DFT results

With transition-state theory on r²SCAN+rVV10, we obtain for the etch step (*Si)2(*SiH)SiF + H2O(g) → (*Si)2SiF(OH) + *SiH2 (H2O breaking the Si-Si dimer bond) on Si(100)-(2×1), with one H on each dimer atom (1.18 nm² cell) (remark: this method missed its lab check on barriers) a log10 r (r in s⁻¹ per free site) from the gas phase at 1 Torr, 25 °C of -11.5, a log10 r (r in s⁻¹ per free site) from the gas phase at 1 Torr, 250 °C of -5.6, a log10 r (r in s⁻¹ per free site) from the gas phase at 1 Torr, 600 °C of -2.3, a log10 of the kinetic constant in s⁻¹ for the adsorbed molecule passing over the barrier at 25 °C of -6.0 and a log10 of the kinetic constant in s⁻¹ for the adsorbed molecule passing over the barrier at 250 °C of 1.5.